{"compound": "HfO₂/SiO₂ gate stack on Si(110)", "system": "Hf atom (bonded to 5 O at 1.87 to 2.10 Å; 3.6 Å from the defect's centre; 4.0 Å into the amorphous HfO2 from the SiO2/HfO2 interface nearest the channel's lower face) at interstitial H (charge +1; 2.4 Å into the amorphous HfO2 from the SiO2/HfO2 interface nearest the channel's lower face) in a stack", "method": "HSE06 ΔSCF", "remark": "atoms' shifts narrowly missed their lab check; one small model of the interface; without the defect, a final state kept from drawing electrons into an empty level; a final state kept from drawing electrons into an empty level; the frozen core made Hf's shifts 21% too large in test molecules", "Hf 4f core-level shift relative to the same atom in the defect-free structure [eV]": 0.08}
{"compound": "amorphous HfO₂/monolayer WSe₂ stack", "system": "Hf atom (bonded to 4 O at 1.94 to 2.01 Å and 1 Se at 3.15 Å; 4.6 Å from the defect's centre; 1.4 Å into the amorphous HfO2 from the interface) at an O vacancy with added H (charge +3; 0.9 Å into the amorphous HfO2 from the interface) in a stack", "method": "r²SCAN ΔSCF on HSE06+D3(BJ) geometries", "remark": "atoms' shifts narrowly missed their lab check; one small model of the interface; includes a wider rearrangement of the stack; an unsure alignment; atoms move off their sites; the passivant doesn't stay bonded at the defect; the frozen core made Hf's shifts 21% too large in test molecules", "Hf 4f core-level shift relative to the same atom in the defect-free structure [eV]": 0.27}
{"compound": "monoclinic hafnium dioxide", "space_group": "P2₁/c", "system": "Ti_Hf–N_O center, charge -1, on the O site with 4 Hf at 2.14 to 2.25 Å, atom: Hf with 6 O at 2.04 to 2.25 Å and 1 N at 2.16 Å, 2.2 Å from the defect", "method": "PBEsol ΔSCF on r²SCAN geometries", "remark": "such values missed their lab check, which had only other elements; the frozen core may make Hf's shifts 10 to 20% too large", "Hf 4f core-level shift relative to the perfect crystal [eV]": -0.55}
{"compound": "m-HfO₂(010) between Pt(111) electrodes", "system": "Hf atom (bonded to 5 O at 1.98 to 2.24 Å and 2 Pt at 3.03 to 3.06 Å; 3.6 Å from the defect's centre; 3.0 Å into the monoclinic HfO2(010) from the electrode's outer plane) at C on O's site (1.3 Å outside the electrode's outer plane) in a stack", "method": "LAK ΔSCF on r²SCAN geometries", "remark": "atoms' shifts narrowly missed their lab check; one small model of the interface; atoms move off their sites; the frozen core made Hf's shifts 21% too large in test molecules", "Hf 4f core-level shift relative to the same atom in the defect-free structure [eV]": 0.14}
{"compound": "amorphous HfO₂/monolayer MoS₂ stack", "system": "Hf atom (bonded to 5 O at 1.95 to 2.24 Å and 1 F at 2.18 Å; bonded to the added F; 2.3 Å into the amorphous HfO2 from the interface) at an O vacancy with added F (charge +1; 1.0 Å into the amorphous HfO2 from the interface) in a stack", "method": "PBEsol ΔSCF on HSE06+D3(BJ) geometries", "remark": "atoms' shifts narrowly missed their lab check; one small model of the interface; the frozen core made Hf's shifts 21% too large in test molecules", "ΔEB(Hf 4f) referenced to the average line position inside the a-HfO₂ layer without the defect [eV]": -0.18, "initial-state component of the Hf 4f binding-energy shift, referenced to the average peak position inside the pristine a-HfO₂ [eV]": -0.24, "core-hole relaxation contribution to the Hf 4f chemical shift vs. the defect-free a-HfO₂ interior average [eV]": 0.06}
{"compound": "TaC–monoclinic HfO₂–TaC junction with all three layers (001)-oriented", "system": "Hf atom (bonded to 4 O at 2.02 to 2.18 Å and 1 C at 2.34 Å; 1.8 Å from the defect's centre; 2.4 Å into the monoclinic HfO2(001) from the electrode's outer plane) at an O vacancy (2.1 Å into the monoclinic HfO2(001) from the electrode's outer plane) in a stack", "method": "PBEsol ΔSCF on r²SCAN geometries", "remark": "atoms' shifts narrowly missed their lab check; one small model of the interface; the stack has a lower, rebuilt form; atoms move off their sites; without the defect, a final state screened by an electron from the metal, up to 1 eV under the poorly screened one; a final state screened by an electron from the metal, up to 1 eV under the poorly screened one; the frozen core made Hf's shifts 21% too large in test molecules", "Hf 4f core-level shift relative to the same atom in the defect-free structure [eV]": -0.20, "initial-state term of ΔEB(Hf 4f) relative to the same atom in the defect-free model [eV]": -0.17, "Hf 4f ΔBE, final-state part (with defect minus without, same atom) [eV]": -0.03}
{"compound": "a-HfO₂/a-Al₂O₃ stack", "system": "Hf atom (bonded to 7 O at 2.02 to 2.36 Å; 1.7 Å from the defect's centre; 0.6 Å into the amorphous HfO2 from the interface) at an O vacancy (charge +2; 0.5 Å into the amorphous HfO2 from the interface) in a stack", "method": "HSE06 ΔSCF", "remark": "atoms' shifts narrowly missed their lab check; one small model of the interface; includes a wider rearrangement of the stack; atoms move off their sites; the frozen core made Hf's shifts 21% too large in test molecules", "Hf 4f core-level shift relative to the same atom in the defect-free structure [eV]": 0.14}
{"compound": "m-HfO₂(001) on a-SiO₂", "system": "Hf atom (bonded to 5 O at 1.89 to 2.25 Å and 1 H at 2.01 Å; bonded to the added H; 1.2 Å into the monoclinic HfO2 from the interface) at interstitial H (charge -1; 0.4 Å into the monoclinic HfO2 from the interface) in a stack", "method": "HSE06 ΔSCF", "remark": "atoms' shifts narrowly missed their lab check; one small model of the interface; the frozen core made Hf's shifts 21% too large in test molecules", "Hf 4f core-level shift relative to the same atom in the defect-free structure [eV]": -0.62}
{"compound": "ordered Hf₀.₅Zr₀.₅O₂", "space_group": "Pc", "system": "Y_Zr–C_O center, polar orthorhombic phase, Hf and Zr in alternate (001) planes, charge +1, on the O site with 2 Zr at 2.04 to 2.16 Å and 1 Hf at 2.13 Å, atom: Hf with 6 O at 2.01 to 2.27 Å and 1 C at 2.11 Å, 2.1 Å from the defect", "method": "HSE06 ΔSCF on r²SCAN geometries", "remark": "such values missed their lab check, which had only other elements; the frozen core may make Hf's shifts 10 to 20% too large", "Hf 4f core-level shift relative to the perfect crystal [eV]": -0.65}
{"compound": "non-crystalline HfO₂ confined between the (001) faces of two TiN electrodes", "system": "Hf atom (bonded to 1 H at 1.99 Å, 5 O at 2.07 to 2.31 Å and 1 N at 2.34 Å; bonded to the added H; 2.4 Å into the amorphous HfO2 from the electrode's outer plane) at interstitial H (1.6 Å into the amorphous HfO2 from the electrode's outer plane) in a stack", "method": "r²SCAN ΔSCF", "remark": "atoms' shifts narrowly missed their lab check; one small model of the interface; the stack has a lower, rebuilt form; includes a wider rearrangement of the stack; atoms move off their sites; without the defect, a final state screened by an electron from the metal, up to 1 eV under the poorly screened one; a final state screened by an electron from the metal, up to 1 eV under the poorly screened one; the frozen core made Hf's shifts 21% too large in test molecules", "Hf 4f core-level shift relative to the same atom in the defect-free structure [eV]": 0.44}
{"compound": "amorphous HfO2 on monolayer WS2", "system": "Hf atom (bonded to 5 O at 1.92 to 2.17 Å; 2.3 Å from the defect's centre; 6.7 Å into the amorphous HfO2 from the interface) at an O vacancy (charge 0; 5.2 Å into the amorphous HfO2 from the interface) in a stack", "method": "PBEsol ΔSCF on HSE06+D3(BJ) geometries", "remark": "atoms' shifts narrowly missed their lab check; one small model of the interface; the frozen core made Hf's shifts 21% too large in test molecules", "Hf 4f core-level shift relative to the same atom in the defect-free structure [eV]": -0.52, "initial-state term of ΔEB(Hf 4f) relative to the same atom in the defect-free model [eV]": -0.21, "Hf 4f ΔBE, final-state part (with defect minus without, same atom) [eV]": -0.31}
{"compound": "a-HfO₂/a-In₂O₃ stack", "system": "Hf atom (bonded to 6 O at 1.94 to 2.22 Å; 2.4 Å from the defect's centre; 0.7 Å into the amorphous HfO2 from the interface) at an O vacancy (charge +2; 1.3 Å into the amorphous In2O3 from the interface) in a stack", "method": "r²SCAN ΔSCF on HSE06 geometries", "remark": "atoms' shifts narrowly missed their lab check; one small model of the interface; includes a wider rearrangement of the stack; the frozen core made Hf's shifts 21% too large in test molecules", "Hf 4f core-level shift relative to the same atom in the defect-free structure [eV]": 0.08}